PET-MAD-S 1.6 (machine-learned potential) run on Sc4As3S (space group Cmmm), -1% biaxial strain in the (001) plane finished: lowest zone-center optical phonon frequency (negative if imaginary) = 102.2 1/cm
SevenNet-0 (machine-learned potential) run on LaSeO3F (space group P-1) finished: lowest zone-center optical phonon frequency (negative if imaginary) = 41.39 1/cm
r2SCAN run on PdZr2 (space group I4/mcm) finished: lowest zone-center optical phonon frequency (negative if imaginary) = 104.7 1/cm
PET-MAD-S 1.6+D3(BJ) (machine-learned potential) run on SbClBr2 (space group P1) finished: lowest zone-center optical phonon frequency (negative if imaginary) = 46.23 1/cm
PBEsol run on Zr2Ni2Si (space group Immm) finished: lowest zone-center optical phonon frequency (negative if imaginary) = 140.1 1/cm, λ_ep = 0.739, conduction-electron mean free path at 300 K = 2.517 nm
r2SCAN run on TiPd2 (space group I4/mmm), under uniaxial strain of -2% in the [001] direction finished: lowest zone-center optical phonon frequency (negative if imaginary) = 141.4 1/cm
AM05 run on MgZnGa (space group F-43m) finished: lowest zone-center optical phonon frequency (negative if imaginary) = 154.9 1/cm
PBEsol run on Ti3Se (space group R-3c) finished: lowest zone-center optical phonon frequency (negative if imaginary) = -55.59 1/cm
PBEsol run on MgLaSn (space group P4/nmm) finished: lowest zone-center optical phonon frequency (negative if imaginary) = 59.91 1/cm, 300 K lattice-scattering resistivity in the basal plane = 57.54 μΩ-cm, e-ph resistivity at 300 K (I ∥ c) = 96.75 μΩ-cm, λ_ep = 0.367, conduction-electron mean free path at 300 K = 4.162 nm
r2SCAN run on W2Cr3Fe (space group Amm2) finished: lowest zone-center optical phonon frequency (negative if imaginary) = 135.1 1/cm
r2SCAN run on In4NPAs2 (space group P3m1), +1.5% biaxial strain parallel to (10-10) finished: lowest zone-center optical phonon frequency (negative if imaginary) = 35.94 1/cm
PBEsol run on Tl4GeSb2Te (space group I-42m) (remark: metallic, and in good metals electrons carry most of the heat; the lattice part leaves out scattering by electrons, so may be too high) finished: lowest zone-center optical phonon frequency (negative if imaginary) = 18.45 1/cm, direction-averaged lattice contribution to the thermal conductivity at 300 K = 1.663 W/(m·K), κ_lat ⊥ c at 300 K = 1.784 W/(m·K), c-axis κ_lat at 300 K = 1.420 W/(m·K), directionally averaged lattice thermal conductivity at 300 K without isotope scattering = 1.664 W/(m·K)
HSE06 run on Zr6NiGa2 (space group P-62m), P = 2 GPa finished: lowest zone-center optical phonon frequency (negative if imaginary) = 109.3 1/cm
PET-OMAD-S+D3(BJ) (machine-learned potential) run on tetradymite-type Sb2SeTe2 (space group R-3m) finished: lowest zone-center optical phonon frequency (negative if imaginary) = 53.28 1/cm
PBEsol run on Na2CdZnP2 (space group P-6m2) finished: lowest zone-center optical phonon frequency (negative if imaginary) = -26.46 1/cm
HSE06 run on rocksalt tantalum monocarbide, under biaxial strain of -1.5% in the (110) plane, other dimensions fixed finished: lowest zone-center optical phonon frequency (negative if imaginary) = 589.4 1/cm
r2SCAN run on SrCaC4N4S4 (space group C2) finished: lowest zone-center optical phonon frequency (negative if imaginary) = 58.27 1/cm
CHGNet 0.3.0 (machine-learned potential) run on T′-phase lanthanum cuprate, -0.75% biaxial strain parallel to (100) finished: lowest zone-center optical phonon frequency (negative if imaginary) = 90.69 1/cm
PBEsol run on Mg7In (space group Fm-3m) finished: lowest zone-center optical phonon frequency (negative if imaginary) = 88.07 1/cm, λ_ep = 0.334, conduction-electron mean free path at 300 K = 17.12 nm
HISS run on Hf2PdSb3 (space group P-4m2) finished: lowest zone-center optical phonon frequency (negative if imaginary) = 46.11 1/cm
r²SCAN+D4 run on Rb2K3AgO2Te (space group Pmm2), +3% biaxial strain parallel to (100) finished: lowest zone-center optical phonon frequency (negative if imaginary) = 47.42 1/cm, ε_∞ (isotropic average) = 3.191, mean long-wavelength refractive index = 1.786
PBEsol run on Ga2NP (space group R3m), +1.5% biaxial strain parallel to (0001) finished: lowest zone-center optical phonon frequency (negative if imaginary) = 66.01 1/cm
rVV10 run on β-gold monoselenide (space group C2/m), under uniaxial strain of +1.5% in the [001] direction finished: lowest zone-center optical phonon frequency (negative if imaginary) = 53.08 1/cm
r2SCAN run on FeCo3Pt2 (space group P2/m) (remark: doubtful: the cells may differ in a second way, such as a distortion that only some of them made, so their differences needn't come from the stated change) finished: lowest zone-center optical phonon frequency (negative if imaginary) = 73.96 1/cm